DFT results

* tantalum hydride TaH2 (No. 225): PBEsol with the coupling to phonons electronic specific heat coefficient γ 4.11 mJ/(mol K²)